Calculated properties

r²SCAN on HSE06 geometries run on hexagonal germanium oxide, P_{Ge}-Hf_{Ge} associate, charge 0, spin 1/2, about C1 symmetry, nucleus: O with 2 Ge at 1.73 to 1.77 Å, 1.77 Å from the atom with the most spin (remark: this charge is never the stable one) finished: ¹⁷O quadrupole coupling constant = -7.32 MHz, spin density integrated over the atom's Voronoi cell = 0.080 electrons
r²SCAN+rVV10 with HSE06 band edges run on In3AlAs4 (P-43m), Au on In's site, an ordered alloy finished: zero-phonon transition energy for hole capture by the q = -1 defect = 0.61 eV, relaxation energy for hole capture in charge state -1 = 0.08 eV, photoluminescence linewidth at 300 K for recombination of a valence-band hole with the defect in charge state -1 = 0.16 eV
PBEsol on HSE06 geometries run on monoclinic zirconium oxide, Ta_{Zr}-La_{Zr} associate, charge +1, spin 1/2, about C1 symmetry, nucleus: O with 1 O at 2.09 Å, 1 Ta at 2.12 Å and 3 Zr at 2.22 to 2.71 Å, with the most spin (remark: a lower, rearranged state exists) finished: Fermi contact hyperfine coupling a_iso of ¹⁷O = -45.3 MHz, A_dip(¹⁷O) (A∥ = A_iso + 2A_dip) = -74.2 MHz, ¹⁷O quadrupole coupling constant = -6.27 MHz, spin density integrated over the atom's Voronoi cell = 0.470 electrons
LAK on r²SCAN geometries run on a-In–Ga–Zn–O with cation ratio In:Ga:Zn = 10:1:1, O atom (bonded to 2 In and 1 Ga; 2.55 Å from the defect) at an O vacancy holding one H (charge +1; as H on metal; the missing O was bonded to 1 In, 1 Ga and 1 Zn; nearest metals Ga at 1.8 Å, Zn at 2.0 Å, In at 2.2 Å, In at 3.3 Å and In at 3.7 Å) (remark: such values missed their lab check; a learned potential made the glass; the structure isn't a minimum in HSE06) finished: ¹⁷O QCC (C_Q) = 4.35 MHz
DFT (LDA) run on P21/c Hf₀.₂₅Zr₀.₇₅O₂ with 6.25% of the cations replaced by Mg, charge-balanced by O vacancies at 3.12% site concentration, stress-free, Zr₂₃Hf₇Mg₂O₆₂ SQS supercell, one configuration (remark: not checked against measurements) finished: energy above the polar orthorhombic phase (Pca2_1) = -41.4 meV per formula unit
HSE06 on r²SCAN geometries run on amorphous In-Zn oxide (In:Zn = 2:1), O atom (bonded to 4 In; to 3 In without the defect; 3.73 Å from the defect) at interstitial H (charge -1; as H on metal; nearest metals In at 1.8 Å, In at 1.9 Å, Zn at 2.6 Å, In at 3.2 Å and Zn at 3.5 Å) (remark: such values missed their lab check; a learned potential made the glass; usually not the lowest form at this charge) finished: ¹⁷O QCC (C_Q) = 2.95 MHz
rev-vdW-DF2 run on reaction 3 MoO2Br2(g) + 7 SiCl4(g) + 11 H2(g) → Mo3Si(s) + 6 SiBrCl3(g) + 10 HCl(g) + 6 H2O(g) (remark: this method missed its lab check, putting depositions too far uphill) finished: electronic energy of reaction = 3.90 eV, Gibbs free energy of reaction at 200 °C and 1 bar partial pressure of each gas = 3.41 eV, Gibbs free energy of reaction at 300 °C and 1 bar partial pressure of each gas = 3.08 eV, Gibbs free energy of reaction at 400 °C and 1 bar partial pressure of each gas = 2.76 eV
rev-vdW-DF2 run on WOCl₄ on the bare CoSi₂(111) surface, terminated by a complete Si-Co-Si trilayer, coverage 0.91 per nm², reacted: split into WOCl2 (on Co and Si), Cl (on Si) and Cl (on Co and Si), 2 W-Cl bonds opened (remark: not checked against measurements; other products may be lower) finished: energy change on reactive adsorption of the gas-phase molecule (negative if exothermic) = -3.28 eV
r²SCAN+rVV10 run on near-interface Si dangling bond with three Si back-bonds at HfSiO₄/Si(001), 0.5 Å into the Si from interface 2, the lower (001) face of Si against HfSiO4, total charge 0, reaction: Si• + HCl → Si-Cl + H (remark: one path at one site in one model; the released atom ends up bonded, not free; not checked against measurements) finished: initial-state energy relative to the isolated neutral dangling bond and gas-phase HCl = -0.09 eV, energy of the reaction-path end point relative to the neutral dangling bond and HCl at infinite separation = -1.39 eV
r²SCAN on HSE06 geometries run on cubic indium sesquioxide, Si_{In}-Mg_{In} associate, charge +1, spin 1/2, on the In site with 6 O at a mean 2.18 Å and the In site with 6 O at a mean 2.19 Å, about C1 symmetry, nucleus: In with 6 O at 2.13 to 2.23 Å, 4.76 Å from the atom with the most spin (remark: a lower, rearranged state exists) finished: indium-115 quadrupole coupling constant eQV_zz/h = 108 MHz, spin density integrated over the atom's Voronoi cell = 0.001 electrons
r²SCAN + Landauer transport run on Mn at the Σ17 (530)[001] symmetric tilt grain boundary in bcc Mo, substituting for Mo, 3.46 solute atoms per nm² (remark: this method missed its lab check on pure metals' clean boundaries; what a magnetic solute adds depends strongly on the functional; the functionals differ on the solute's moment; may not be converged) finished: specific resistance of the spin-up channel = 1.65 fΩ m², spin-down specific resistance = 1.53 fΩ m²
TASK run on N vacancy in the interfacial region of pseudomorphic Al₀.₅Ga₀.₅N on GaN(0001), Al₀.₅Ga₀.₅N side, 4.1 Å from interface 2, adjacent GaN (0001̄) with N polarity, 2 Al + 2 Ga bonded site (remark: one site in one model; one charge is only metastable; the same calculation in HSE06 missed its lab check) finished: Et − Ev (+3/+2), GaN = -0.12 eV, Et − Ev (+3/+1), GaN = -0.22 eV, Et − Ev (+2/+1), GaN = -0.31 eV
DFT-HSE06 run on monoclinic HfO2 (P21/c), Ba on Hf's site next to Zr on Hf's site, charge -1, spin 1/2, about C1 symmetry, nucleus: O with 1 O at 2.04 Å and 4 Hf at 2.12 to 2.74 Å, with the most spin (remark: this charge is never the stable one) finished: p contribution to the site's PAW-sphere spin magnetisation = 0.448 electrons
DFT-r2SCAN run on amorphous Ga-Zn oxide (Ga:Zn = 1:2), O atom (bonded to 2 Ga and 1 Zn; 2.65 Å from the defect) at interstitial H (charge -1; as a hydroxyl; nearest metals Zn at 2.5 Å, Ga at 2.5 Å, Zn at 2.6 Å, Ga at 2.7 Å and Zn at 2.8 Å) (remark: not checked against measurements; a learned potential made the glass; it may ionize in a larger cell; metals trap two of the electrons, and in HSE06 such forms are almost never as stable as charge +1; without the cell's charged background, about 0.2 eV higher per unit of positive charge; with the core hole its sign may differ) finished: initial-state O 1s core-level binding energy shift relative to the O average in the defect-free film = -0.31 eV, initial-state O 1s core-level shift (CLS) from the same atom's binding energy in the pristine structure = -0.61 eV
r²SCAN+rVV10 run on Nb(110) with 0.8 Br/nm² on the terrace, etch step *NbBr2 + *Br → NbBr3(g) (the Nb is an adatom, and takes Br from the terrace), 1.23 nm² surface cell (remark: not checked against measurements; a higher saddle may lie on the way) finished: barrier height = 0.47 eV, Ea,rev (from the adsorbed products) = 0.06 eV
r²SCAN+rVV10 on rescaled r²SCAN geometries run on Al₃Ni₂ (P3̄m1, No. 164), phosphorus trapped by the aluminum vacancy, symmetry-distinct Al site of lowest energy, 5 P–Ni and 6 P–Al contacts (remark: not checked against measurements; includes the vacancy's move to another kind of site) finished: interstitial P–vacancy binding energy without zero-point correction (positive = attractive) = 3.64 eV, trapping energy of interstitial phosphorus at the vacancy (positive if trapping is favourable, including r2SCAN zero-point energy) = 3.65 eV
RPBE run on Cu diffusion along the coincidence interface of Ru(0001) with bcc Ta(110), commensurate 6:5 supercell, rotated 19.5°, with Ta strained 0.2%/-1.8% (remark: the same calculation in r2SCAN missed its lab check; an idealized interface; metastable, as the host can rebuild around the defect) finished: total activation energy for diffusion along [21̄1̄0] = 3.32 eV, total activation energy for diffusion along [011̄0] = 3.32 eV
BEEF-vdW on rev-vdW-DF2 geometries run on bare wurtzite ZnO(10-10), ordered monolayer of the carboxylic acid C12H22O2 (R-COOH → RCOO* + H*, R = undec-10-enyl, H* on a surface anion), 4.47 molecules per nm², 3 per cell (remark: this kind of calculation missed its lab check; such changes were mostly too negative) finished: work function shift ΔΦ on coating (vacuum-level step, excluding band bending) = -0.18 eV
PBE0-D3(BJ)/SMD//B3LYP-D4 run on aqueous-phase scission of the indium–phosphorus bond in In(OH)₂(H₂O)-PH₂ (a molecular model for InP) by H₂SO₄, microsolvated by 3 additional H2O, c(preassociated etchant) = 1 mol/L, entering ligand first adds to the metal center (remark: this method missed its lab check; includes the metal's uptake of water; the metal may hold too few waters) finished: Gibbs free energy change from the isolated reactants to the first transition state, which involves hydrogen transfer, at 25 °C = -17.6 kJ mol⁻¹, G(INT1) − G(separated reactants), intact bond, metal with no new group other than water, 25 °C = -49.5 kJ mol⁻¹, G_rel(TS2) at 25 °C (In–O bond making, isolated reactants = 0) = -17.6 kJ mol⁻¹, Gibbs free energy change from the isolated reactants to transition state 3 (indium–phosphorus bond scission) at 25 °C = -31.4 kJ mol⁻¹
binary-encounter-Bethe (BEB) theory on G0W0 levels//ωB97X-D3(BJ) run on gaseous GeEt4, name: tetraethylgermane (remark: this method missed its lab check) finished: peak electron-impact TICS = 28.7 Å²
r²SCAN+rVV10 run on bare α-quartz SiO2(0001), closed by siloxane bridges, band of the N-C stretch of CH2 bonded to C and N (mixed with the antisymmetric Si-N stretch of N bonded to two C and two Si; the 3rd highest in wavenumber of 3 such; one mode per cell) at the reacting site after the step Hf(NEtMe)4 → Hf(NEtMe)3* + NEtMe*, 1.4 nm² cell (remark: the product may have lower forms; less sure, as it couples to atoms that were held) finished: assigned motion's contribution to the vibrational band = 28 %
DFT-r2SCAN run on CdTe (F-43m), Al on Cd's site at the perfect screw dislocation, Burgers vector 1/2⟨110⟩, line along ⟨110⟩, core structure: shuffle set, in the middle of a six-membered ring, one defect per 18.5 Å of line finished: dNN(Al) at the dislocation core, q = +1 = 2.64 angstrom, Löwdin Q(Al), core site, charge state +1 = 0.23 e, separation between the most favourable binding site and the centre of the dislocation core in charge state +1 = 5.1 angstrom, ΔV/V (Voronoi) of its most favorable site in the clean core (q = +1) = -2.5 %
DFT-HSE06 run on •N≡Al2Ga dangling bond with an added F, near the interface of Si₃N₄ on polar-face Al₀.₂₅Ga₀.₇₅N, 1.0 Å from the Si₃N₄/N-face Al₀.₂₅Ga₀.₇₅N(0001̄) interface (interface 2), on the Al₀.₂₅Ga₀.₇₅N side (remark: one site in one model; the site was built around H, so may be tight; a lower structure may be missing; a nearby site is lower; a lower state of another sort isn't counted; not checked against measurements) finished: F binding energy at fixed charge state q = 0 (free-atom reference, positive = bound) = 2.70 eV, energy cost of removing the bound F as a free atom with the Fermi energy at the valence band edge Ev of Al₀.₂₅Ga₀.₇₅N = 2.70 eV
DFT (LDA) run on polar orthorhombic (Pca21) HfO2 with Nd on 6.25% of the cation sites and compensating vacancies on 1.56% of the O sites, (001) film at 0% biaxial strain, one quasi-random Hf30Nd2O63 cell, uniform polarization reversal with the polar and spacer layers swapping roles (remark: the same calculation in r2SCAN+rVV10 missed its lab check; real films switch at far lower fields) finished: Ec (intrinsic, max. path slope, forward) = 18.1 MV/cm, intrinsic coercive field from the maximum slope of the switching path, backward = 9.8 MV/cm